Calculated properties

Q: What does PET-OMat-S (machine-learned potential) give for Fe2OF3 (space group Cmcm) (+1% biaxial strain in the (001) plane) (remark: not the ground state)?
A: The strain-induced change in total energy is 1.144 meV atom⁻¹ and the direction-averaged in-plane stress σ$_{ip}$ (positive for tension) is 1.488 GPa.

Q: What does r²SCAN give for LiBiTiSnO6 (space group R3) (+2.25% uniaxial strain along [11-20]) (remark: doubtful)?
A: The directional harmonic mean hole mass ⟨1/m$_{h}$*⟩⁻¹ is 2.695 m₀.

Q: What does rVV10 give for WMoSe$_{2}$Te$_{2}$ (space group P$\bar{6}$m2, #187) (+0.75% uniaxial strain along [1-100])?
A: The average transverse strain is -0.163 %.

Task: estimate the GGA-PBEsol result for Li2TiWO6 (space group R3) (remark: doubtful).
Answer: average electron effective mass 1.39 m₀